Computed values

Q: What does DFT-HSE06 give for interstitial Ag in 4H-SiC in P63mc (net spin 0 μB at charge +1 and 1 μB at charge 0) (remark: one charge is never the lowest (negative U); from an extrapolated curve; such values missed their lab check)?
A: The ΔE_rel at q = 0, initial geometry q = +1 is 1.35 eV.